Simulation summary

compound, case, method, remark, ⁷¹Ga QCC (C_Q) [MHz]
amorphous-phase InGaZnO4, "Ga atom (bonded to 4 O; 3.12 Å from the defect) at interstitial H (charge -1; as H on metal; nearest metals In at 1.9 Å, Ga at 2.0 Å, Zn at 2.6 Å, Ga at 3.1 Å and Zn at 3.4 Å)", LAK on r²SCAN geometries, such values missed their lab check; a learned potential made the glass; usually not the lowest form at this charge, 22.5